DFT results

Crystal	Case	Theory	Remark	Result
4H-silicon carbide	Co substituting for Si (Co_Si), Si(h) site, total magnetization 0 μ_B (q = +1) and 1 μ_B (q = 0)	DD-r2SCAN	-	transition level above valence band (+1/0) 0.95 eV; transition level below conduction band (+1/0) 2.55 eV
diamond (carbon)	substitutional Ba (Ba_C)	DD-RSH-CAM	not converged with the cell's size	transition level above valence band (+2/+1) 1.51 eV; transition level below conduction band (+2/+1) 4.04 eV; transition level above valence band (+1/0) 1.92 eV; transition level below conduction band (+1/0) 3.64 eV; transition level above valence band (0/-1) 3.74 eV; transition level below conduction band (0/-1) 1.82 eV